First-principles data

DFT (PBEsol) gives the band of the umbrella of CH3 bonded to Ge (one mode per cell) at the reacting site after the step SiH3CH3(g) → SiH3* + CH3* (at neighbouring atoms of two dimers in one row (bare Ge and bare Ge)) on Si(001)-(2×1) slab with the remaining surface sites passivated by hydrogen (2.4 nm² cell) (remark: the product may have lower forms) a harmonic frequency of 1179 1/cm.